Calculated properties

When a substitutional Lu dopant in alpha-Sn in No. 227 (6.25% Lu-doped) is calculated with DFT-PBEsol, the density of states within about 0.4 eV of the Fermi level is 0.356 states/eV per atom.

We ran DFT-r2SCAN on N2 Te1 U2 in No. 164 and found that its density of states within about 0.4 eV of the Fermi level is 0.834 states/eV per atom, its spin polarisation near the Fermi level is 98.96 % and its largest spin moment on one atom is 1.611 μB.

We ran DFT-PBEsol on a substitutional Ga impurity at the Ge site (next to 6 Hf and 3 Pd) in Ge1 Hf1 Pd1 in No. 157 (1/9 substitution) and found that its density of states within about 0.4 eV of the Fermi level is 0.469 states/eV per atom.

We ran DFT-PBEsol on a neutral Ti vacancy in TiRuRhZn in P4mm (32-atom cell) and found that its density of states within about 0.4 eV of the Fermi level is 0.718 states/eV per atom.

We ran DFT-HSE06 on Al1 Sb2 Ti5 in No. 140 and found that its density of states within about 0.4 eV of the Fermi level is 0.557 states/eV per atom.

When Zn substituting for Al (site 2 of 4) in TiCo2Ni3Al4 in P4mm (12.5% Zn) is calculated with DFT-HSE06, the density of states within about 0.4 eV of the Fermi level is 0.248 states/eV per atom, the spin polarisation near the Fermi level is 29.48 %, the net spin moment of the cell is 5.514 μB and the largest spin moment on one atom is 1.299 μB.

We ran DFT-PBEsol on Sc6 Zn7 in No. 166 and found that its density of states within about 0.4 eV of the Fermi level is 1.076 states/eV per atom.

We ran HISS on a neutral interstitial C atom in Mo3 Nb5 in No. 123 (32-atom supercell) and found that its density of states within about 0.4 eV of the Fermi level is 0.675 states/eV per atom.